DFT results

| Formula | Space group | Theory | Remark | Orientationally averaged electronic relative permittivity εr,∞ | Polarization-averaged long-wavelength refractive index |
|---|---|---|---|---|---|
| AlIn3S2Se4 | P1, triclinic | PBEsol | doubtful | 6.997 | 2.645 |